When W2SeTe3 [P-6m2] (P3m1 order with 0% unlike pairs) is calculated with DFT-LDA (remark: doubtful: it includes the strain energy of another functional's geometry), the energy measured from that of the P3m1 ordering with an unlike-pair fraction of 7% is 1.828 meV per atom.